{"formula": "hexagonal Ta12CrAl5C6", "sg": "#189", "xc": "PBEsol", "mass density [g/cm3]": 11.97, "decomposition energy (negative if stable) [meV atom⁻¹]": 59, "electronic density of states at the Fermi level N(EF) [per eV per atom]": 0.38}
{"formula": "Rh2WO6", "sg": "Pbcn", "xc": "r²SCANh", "mass density [g/cm3]": 8.45, "decomposition energy (negative if stable) [meV atom⁻¹]": 146}
{"formula": "monoclinic Y3Rh2Ge", "sg": "#11", "xc": "r2SCAN", "mass density [g/cm3]": 6.90, "decomposition energy (negative if stable) [meV atom⁻¹]": 53, "E_coh per atom [eV/atom]": 5.40, "electronic density of states at the Fermi level N(EF) [per eV per atom]": 0.56}
{"formula": "hexagonal BaBe3O4", "sg": "#190", "xc": "r2SCAN", "mass density [g/cm3]": 4.39, "decomposition energy (negative if stable) [meV atom⁻¹]": 9, "E_coh per atom [eV/atom]": 6.04}
{"formula": "monoclinic BaGe2O4", "sg": "#14", "xc": "r2SCAN", "mass density [g/cm3]": 4.43, "decomposition energy (negative if stable) [meV atom⁻¹]": 55, "E_coh per atom [eV/atom]": 5.16}
{"formula": "LiVCo2", "sg": "Fm-3m", "xc": "r2SCAN", "mass density [g/cm3]": 6.62, "decomposition energy (negative if stable) [meV atom⁻¹]": 156, "E_coh per atom [eV/atom]": 3.85, "electronic density of states at the Fermi level N(EF) [per eV per atom]": 0.38}
{"formula": "trigonal MnOs2B2", "sg": "#164", "xc": "r2SCAN", "mass density [g/cm3]": 13.52, "decomposition energy (negative if stable) [meV atom⁻¹]": 120, "E_coh per atom [eV/atom]": 6.54, "electronic density of states at the Fermi level N(EF) [per eV per atom]": 0.29}
{"formula": "La3NiInS7", "sg": "P63", "xc": "r2SCAN", "mass density [g/cm3]": 4.69, "decomposition energy (negative if stable) [meV atom⁻¹]": 93, "E_coh per atom [eV/atom]": 5.03}
{"formula": "tetragonal Mn2RhIr", "sg": "#123", "xc": "r2SCAN", "mass density [g/cm3]": 12.40, "decomposition energy (negative if stable) [meV atom⁻¹]": 6, "E_coh per atom [eV/atom]": 5.20, "electronic density of states at the Fermi level N(EF) [per eV per atom]": 0.65}
{"formula": "cubic BiHg4GaS4", "sg": "#216", "xc": "r²SCAN+rVV10", "mass density [g/cm3]": 5.77, "decomposition energy (negative if stable) [meV atom⁻¹]": 313, "E_coh per atom [eV/atom]": 2.15, "electronic density of states at the Fermi level N(EF) [per eV per atom]": 0.02}
{"formula": "Pd5Ag2Si3", "sg": "P1", "xc": "r2SCAN", "mass density [g/cm3]": 9.27, "decomposition energy (negative if stable) [meV atom⁻¹]": 43, "E_coh per atom [eV/atom]": 4.49, "electronic density of states at the Fermi level N(EF) [per eV per atom]": 0.19}
{"formula": "wurtzite InAs", "sg": "P63mc", "xc": "r²SCAN+rVV10", "mass density [g/cm3]": 5.60, "E_coh per atom [eV/atom]": 3.21, "experiment": "InAs (F-43m): density = 5.66 g/cm³ (300 K); InAs (zincblende, F-43m): cohesive energy = 600 kJ/mol (298 K, atomization enthalpy from thermochemical data)"}
{"formula": "monoclinic indium vanadate (InVO4)", "sg": "#12", "xc": "r2SCAN", "mass density [g/cm3]": 5.10, "decomposition energy (negative if stable) [meV atom⁻¹]": 135, "E_coh per atom [eV/atom]": 5.20, "experiment": "InVO4 (phase not stated): density = 4.61 g/cm³ (crystalline phase)"}
{"formula": "monoclinic Au2TaF3", "sg": "#12", "xc": "r2SCAN", "mass density [g/cm3]": 10.94, "decomposition energy (negative if stable) [meV atom⁻¹]": 115, "E_coh per atom [eV/atom]": 4.89, "electronic density of states at the Fermi level N(EF) [per eV per atom]": 0.33}
{"formula": "orthorhombic Sr3Al2N4", "sg": "#62", "xc": "r2SCAN", "mass density [g/cm3]": 4.40, "E_coh per atom [eV/atom]": 4.73, "experiment": "Sr3Al2N4 (orthorhombic): density = 4.38 g/cm³ (single crystal, calculated from lattice parameters)"}
{"formula": "GaSiBO5", "sg": "Cmcm", "xc": "r2SCAN", "mass density [g/cm3]": 4.23, "decomposition energy (negative if stable) [meV atom⁻¹]": 202, "E_coh per atom [eV/atom]": 5.88}
{"formula": "orthorhombic ZrRuP2", "sg": "#57", "xc": "r²SCAN+rVV10", "mass density [g/cm3]": 6.57, "decomposition energy (negative if stable) [meV atom⁻¹]": 165, "E_coh per atom [eV/atom]": 5.90, "electronic density of states at the Fermi level N(EF) [per eV per atom]": 0.48}
{"formula": "rhombohedral Ta2Re2C3", "sg": "#166", "xc": "r2SCAN", "mass density [g/cm3]": 15.74, "decomposition energy (negative if stable) [meV atom⁻¹]": 228, "E_coh per atom [eV/atom]": 7.91, "electronic density of states at the Fermi level N(EF) [per eV per atom]": 0.38}
{"formula": "Mn2Au2O5", "sg": "C2/m", "xc": "r²SCAN+U", "mass density [g/cm3]": 9.13, "decomposition energy (negative if stable) [meV atom⁻¹]": 75, "electronic density of states at the Fermi level N(EF) [per eV per atom]": 0.05}
{"formula": "Ti5CrB9", "sg": "Cmcm", "xc": "r2SCAN", "mass density [g/cm3]": 4.79, "decomposition energy (negative if stable) [meV atom⁻¹]": 41, "E_coh per atom [eV/atom]": 6.48, "electronic density of states at the Fermi level N(EF) [per eV per atom]": 0.19}
{"formula": "tetragonal Cu2NiIn", "sg": "#99", "xc": "r2SCAN", "mass density [g/cm3]": 9.29, "decomposition energy (negative if stable) [meV atom⁻¹]": 134, "E_coh per atom [eV/atom]": 3.69, "electronic density of states at the Fermi level N(EF) [per eV per atom]": 0.45}
{"formula": "LuCuO3", "sg": "Cmc21", "xc": "r²SCAN+U", "mass density [g/cm3]": 8.05}
{"formula": "TiIn2C", "sg": "P4/mmm", "xc": "r2SCAN", "mass density [g/cm3]": 5.38, "decomposition energy (negative if stable) [meV atom⁻¹]": 1129, "E_coh per atom [eV/atom]": 3.64, "electronic density of states at the Fermi level N(EF) [per eV per atom]": 0.45}
{"formula": "tetragonal W4Si3", "sg": "#139", "xc": "r2SCAN", "mass density [g/cm3]": 13.65, "E_coh per atom [eV/atom]": 6.60, "electronic density of states at the Fermi level N(EF) [per eV per atom]": 0.557}